Simulation summary

## PdAu (No. 166), (11-20) surface plane, film thickness 8.5 Å
DFT-PBE results
work function: 5.1 eV

## Cu3Sn (No. 194), substitutional Zn on the Sn site, 1/6 substitution
DFT-PBEsol results
density of states within about 0.4 eV of the Fermi level: 0.286 states/eV per atom